MACE-MPA-0 (machine-learned potential) run on Ti2MoWC2N2 (space group #6) finished: formation energy referenced to the P3m1 phases of TiWCN and TiMoCN = 3.555 meV per atom